First-principles data

Zr2AsN, (110)-oriented film, roughly 8 Å in thickness, a {100} face of the cubic parent, outermost arsenic substituted with phosphorus
functional: GGA-PBEsol
remark: doubtful
N(E) within ~0.2 eV of EF: 0.492 states/eV per atom